Calculated properties

W2SeS3 (space group P-6m2), electrons by HSE06 + spin-orbit coupling → thermopower at 300 K for a doping level of 1e+18 cm⁻³ -537 uV/K, thermopower at 300 K for a doping level of 1e+19 cm⁻³ -339 uV/K, thermopower at 300 K for a doping level of 1e+20 cm⁻³ -149 uV/K, thermopower at 300 K for a doping level of 1e+21 cm⁻³ -50 uV/K
C10H16Li4N2O10 (space group P-1, triclinic), p-type transport by r²SCAN + spin-orbit coupling (remark: The holes are so heavy that they may hop rather than move in bands, which the calculation assumes) → largest ratio of power factor to scattering time at 300 K 3.5 ×10¹⁰ W/(m K² s), largest ratio of power factor to scattering time at 600 K 3.5 ×10¹⁰ W/(m K² s), largest ratio of power factor to scattering time at 900 K 3.5 ×10¹⁰ W/(m K² s)
ZnIn2SeS3 (space group P1) by r²SCAN and r²SCAN+rVV10 → static dielectric constant 9.3
Sr3Cu2Sc2O5S2 (space group I4/mmm, tetragonal), electrons as charge carriers by r²SCAN + spin-orbit coupling → thermopower at 900 K for a doping level of 1e+18 cm⁻³ -537 uV/K, thermopower at 900 K for a doping level of 1e+19 cm⁻³ -341 uV/K, thermopower at 900 K for a doping level of 1e+20 cm⁻³ -164 uV/K, thermopower at 900 K for a doping level of 1e+21 cm⁻³ -89 uV/K